Simulation summary

| crystal | symmetry | theory | result |
|---|---|---|---|
| C8H16N2O8S2 | P-1 | r2SCAN+rVV10 | absolute value of eQV_zz/h at the sulfur nucleus 40.1 MHz; highest pure quadrupole resonance frequency of sulfur 21.6 MHz |
| F6InTlZn | Imma | r2SCAN + SOC | r2SCAN band gap with spin-orbit coupling 4.05 eV |
| La2ScPt3Si4 | P-4m2 | r2SCAN | formation energy -1.1 eV atom⁻¹ |
| F3RbYb | Pm-3m | r2SCAN | n(F 2p) per atom summed over filled states 5.6; DOS-weighted average of E − E_F over occupied F 2p states -8.29 eV |
| Gd3O6Y | R-3 | r2SCAN | avg. Bader vol. (Gd) 15.5 Å^3; avg. Bader vol. (Y) 12.3 Å^3; avg. Bader vol. (O) 16.2 Å^3 |
| Br4CoCsLi | P2_1/m | r2SCAN+U+rVV10 | n(Cs 5p) per atom summed over filled states 6.0; band center ε_5p − E_VBM of occupied Cs states -7.14 eV; n(Co 3d) per atom summed over filled states 7.3; band center ε_3d − E_VBM of occupied Co states -3.45 eV; n(Br 4p) per atom summed over filled states 5.6; band center ε_4p − E_VBM of occupied Br states -1.76 eV |
| La2SrTe4 | Cmcm | r2SCAN+rVV10 | bulk/shear modulus ratio 2.56; speed of sound (longitudinal) 3.36 km s⁻¹; transverse speed of sound 1.70 km s⁻¹; average sound velocity 1.91 km s⁻¹; Debye temperature θ_D 169 K; κ_min 0.33 W/mK |
| Au2F7Na | C2/c | r2SCAN | n(Au 5d) per atom summed over filled states 8.6; band center ε_5d − E_VBM of occupied Au states -2.63 eV; n(F 2p) per atom summed over filled states 5.6; band center ε_2p − E_VBM of occupied F states -2.61 eV |